compound, space group, case, functional, result
HgMgPd2Sr, I-4m2, -, DFT-PBEsol, E_form -0.5 eV/atom
Pd2PtZn6, C2/m, (001) in-plane biaxial strain of -1.5%, BEEF-vdW, calculated energy gap 0.0 eV
CoGaHfRh, F-43m, -, AM05, electronic density of states near the Fermi level (within about 0.2 eV) 0.608 states/eV per atom; Fermi velocity averaged over the Fermi surface 3.365 10⁵ m/s; spin polarization P close to the Fermi level 19.29 %; largest local spin magnetic moment μ_spin 0.637 μ_B
ordered HgS0.25Se0.5Te0.25, C2, -, DFT (r2SCAN), density 7.721 g/cm3; average nearest-neighbor distance 2.648 angstrom; a-axis lattice constant 8.817 angstrom; lattice parameter b 24.78 angstrom; c lattice constant 6.230 angstrom; lattice parameter β (conventional cell) 134.9 degrees